First-principles data

tetragonal calcium copper nitride (Ca<sub>5</sub>Cu<sub>2</sub>N<sub>4</sub>) (space group P4/ncc) by r²SCAN + spin-orbit coupling → band gap E<sub>g</sub> including spin-orbit coupling (r2SCAN) 0.52 eV
monoclinic silver zinc fluoride (Ag<sub>2</sub>Zn<sub>3</sub>F<sub>8</sub>) (space group C2/m) by HSE06 hybrid DFT → theoretical energy gap 3.60 eV
ThRuAl (space group Pnma) by r2SCAN meta-GGA → Th 6d projected DOS at the Fermi level (states/eV per Th atom) 0.47, Th 5f projected DOS at the Fermi level (states/eV per Th atom) 0.15, Ru 4d projected DOS at the Fermi level (states/eV per Ru atom) 0.37, Al 3p projected DOS at the Fermi level (states/eV per Al atom) 0.27
calcium tin nitride (CaSnN2) (space group No. 33) by r2SCAN meta-GGA → bulk elastic modulus 102 GPa
FeNiPt2 (space group P4/mmm) by r2SCAN meta-GGA → real part of the relative permittivity at 633 nm -4.8, absorptive part ε<sub>2</sub> of the complex permittivity for 633 nm light 29
TaAgAl2 (space group P4/mmm) by r2SCAN meta-GGA → shear elastic modulus 78.8 GPa, E-modulus 200 GPa, ν 0.27, density 8.85 g/cm3, bulk modulus under hydrostatic loading 146 GPa, universal anisotropy index A^U 0.16
monoclinic thallium bismuth cadmium telluride (TlBiCdTe<sub>3</sub>) (space group P2<sub>1</sub>/m) by r²SCAN+rVV10 → cadmium 4d occupation number per atom 10, DOS-weighted average of E − E<sub>VBM</sub> over occupied Cd 4d states -8.37 eV, tellurium 5s occupation number per atom 1.8, DOS-weighted average of E − E<sub>VBM</sub> over occupied Te 5s states -10.33 eV, tellurium 5p occupation number per atom 4.5, DOS-weighted average of E − E<sub>VBM</sub> over occupied Te 5p states -1.73 eV
C20S2F14 (space group C2/m) by r²SCAN+rVV10 shifted to the HSE06 gap → n (E ∥ b, λ = 589 nm) 1.52, refractive index n at 5° from [100] (λ = 589 nm) 2.15, refractive index n for 589 nm light polarised almost normal to the a–b plane 2.37
rhombohedral ordered YTe<sub>0.5</sub>S<sub>0.5</sub> (space group R3m) by r²SCAN+rVV10 → C<sub>11</sub> 135 GPa, C<sub>12</sub> 44.1 GPa, C<sub>13</sub> 59.2 GPa, C<sub>33</sub> 149 GPa, C<sub>44</sub> 65.8 GPa, C<sub>14</sub> -10.3 GPa
cubic MgIrPtZn intermetallic (space group F-43m) by r2SCAN meta-GGA (remark: metallic, and in good metals electrons carry most of the heat) → electronic part of the thermal conductivity at room temperature derived from the electrical resistivity via the W–F law 220 W/m·K, ratio of bulk modulus to shear modulus 2.20, longitudinal sound velocity v<sub>L</sub> 4.59 km/s, transverse sound velocity 2.44 km/s, average elastic wave velocity v<sub>m</sub> 2.73 km/s, Debye temperature T<sub>D</sub> 335 K, minimal lattice thermal conductivity (k<sub>min</sub>) 0.90 W/m·K
Ba2Ge5Si3O18 (space group P-6) by r2SCAN meta-GGA → electron DOS effective mass 0.49 mₑ, conduction band effective density of states N<sub>c</sub> at room temperature 8.7e+18 per cm³, CB1–CB2 separation 1.61 eV, hole mass 3.7 mₑ, m*<sub>DOS</sub>,h 7.6 mₑ, N<sub>V</sub> (300 K) 5.3e+20 per cm³
SnVSe2 (space group P-6m2) by r2SCAN meta-GGA → average Bader volume per Sn atom 29.3 Å³, average Bader volume per V atom 10.2 Å³, average Bader volume per Se atom 25.4 Å³
tetragonal MgAgZn<sub>2</sub> intermetallic (space group I-4m2) by r2SCAN meta-GGA → density of states at the Fermi energy 0.22 per eV per atom
cubic sodium magnesium cobalt hydride (NaMgCoH<sub>6</sub>) (space group F-43m) by r2SCAN meta-GGA → main component V<sub>zz</sub> of the EFG tensor at Na 0.00 ×10²¹ V/m², main component V<sub>zz</sub> of the EFG tensor at Mg 0.00 ×10²¹ V/m², main component V<sub>zz</sub> of the EFG tensor at Co 0.00 ×10²¹ V/m², main component V<sub>zz</sub> of the EFG tensor at H 1.03 ×10²¹ V/m², H-site field-gradient asymmetry parameter 0.05, magnitude of C<sub>Q</sub>(H) 0.071 MHz
monoclinic Ag<sub>6</sub>ZnAl<sub>3</sub> intermetallic (space group P2<sub>1</sub>/m) by r2SCAN meta-GGA → average Bader volume per Ag atom 18.7 Å³, average Bader volume per Zn atom 14.0 Å³, average Bader volume per Al atom 12.2 Å³
monoclinic TlCrP<sub>2</sub>O<sub>7</sub> (space group P2<sub>1</sub>/c) by r²SCAN+U → electron effective mass m* 5.00 mₑ